{"compound": "ZnCaSi", "space_group": "P6₃/mmc", "system": "free carriers (electrons)", "method": "HSE06 with spin–orbit coupling", "Seebeck coefficient (1e+18 cm⁻³ doping, 600 K) [μV/K]": -22, "Seebeck coefficient (1e+19 cm⁻³ doping, 600 K) [μV/K]": -24, "Seebeck coefficient (1e+20 cm⁻³ doping, 600 K) [μV/K]": -46, "Seebeck coefficient (1e+21 cm⁻³ doping, 600 K) [μV/K]": -101}
{"compound": "TiCr₂Te₄", "space_group": "C2/m", "method": "PBEsol", "electron-phonon coupling strength in the minority spin channel": 0.68, "transport e-ph coupling strength of minority-spin electrons": 0.65}
{"compound": "AuSiP", "space_group": "R3m", "method": "r2SCAN", "remark": "without LO-TO splitting", "top zone-centre optical mode [1/cm]": 558}
{"compound": "SnAuAs", "space_group": "C2", "method": "r2SCAN with spin–orbit coupling", "remark": "The undoped crystal's own electrons and holes change the coefficient by 10 μV/K or more up to 10¹⁹ per cm³ at 300 K, up to 10²⁰ at 600 K and up to 10²⁰ at 900 K, and the second set's often at heavier doping and lower temperature too. Those values, of which some even have their sign reversed, hang on the gap, and on giving electrons and holes the same relaxation time. r2SCAN usually makes a gap too narrow. HSE06 gives these bands a gap of 0.14 eV", "n_i(300 K) [per cm³]": 3.7e+18, "n_i(600 K) [per cm³]": 2e+19, "n_i(900 K) [per cm³]": 5.9e+19}
{"compound": "V₂SrF₁₂", "space_group": "P-4m2", "method": "r2SCAN+rVV10", "ΔH_f [eV/atom]": -3.21}
{"compound": "AgCoRhF6", "space_group": "P312", "method": "r2SCAN+U", "c_v at 298 K [J g⁻¹ K⁻¹]": 0.496}
{"compound": "RhSbO₄", "space_group": "I4₁md", "method": "r2SCAN", "centre of the most intense infrared absorption band [1/cm]": 663, "I_IR of the strongest band [km/mol]": 1603, "total IR intensity [km/mol]": 3604, "highest polar LO phonon frequency [1/cm]": 772}
{"compound": "GaMnGd₃S₇", "space_group": "P6₃", "system": "at T = 300 K", "method": "r2SCAN", "lattice thermal conductivity along the a axis [W/m·K]": 1.5, "κ_lat (b axis) [W/m·K]": 1.5, "lattice thermal conductivity along the c axis [W/m·K]": 2.3}
{"compound": "AlGaS₃", "space_group": "Cc", "method": "r2SCAN", "Fröhlich coupling constant α for electrons": 1.03, "E_b (electron polaron) [meV]": 39, "e⁻ polaron eff. mass [m_e]": 0.46, "Fröhlich polaron coupling constant for holes": 2.22, "stabilisation energy of the hole polaron [meV]": 89, "hole effective mass including the polaron correction [m_e]": 2.9}
{"compound": "CuAgO₂", "space_group": "C2/m", "system": "valence-band holes", "method": "r2SCAN with spin–orbit coupling", "remark": "The undoped crystal's own electrons and holes change the coefficient by 10 μV/K or more up to 10²⁰ per cm³ at 300 K, up to 10²¹ at 600 K and up to 10²¹ at 900 K, and the second set's often at heavier doping and lower temperature too. Those values, of which some even have their sign reversed, hang on the overlap, and on giving electrons and holes the same relaxation time. r2SCAN can close a real gap. HSE06 gives these bands a gap of 0.83 eV", "max. power factor/τ (T = 300 K) [×10¹⁰ W/(m K² s)]": 19, "max. power factor/τ (T = 600 K) [×10¹⁰ W/(m K² s)]": 21, "max. power factor/τ (T = 900 K) [×10¹⁰ W/(m K² s)]": 9.5}
{"compound": "Cs₃SiF₇", "space_group": "P4/mbm", "system": "free carriers (electrons)", "method": "r2SCAN with spin–orbit coupling", "Seebeck coefficient (1e+18 cm⁻³ doping, 300 K) [μV/K]": -391, "Seebeck coefficient (1e+19 cm⁻³ doping, 300 K) [μV/K]": -201, "Seebeck coefficient (1e+20 cm⁻³ doping, 300 K) [μV/K]": -62}
{"compound": "ordered W₀.₅Mo₀.₅S₂", "space_group": "P-3m1", "system": "at T = 600 K", "method": "r2SCAN+rVV10", "lattice thermal conductivity along the a axis [W/m·K]": 72, "κ_lat (b axis) [W/m·K]": 72, "lattice thermal conductivity along the c axis [W/m·K]": 0.65}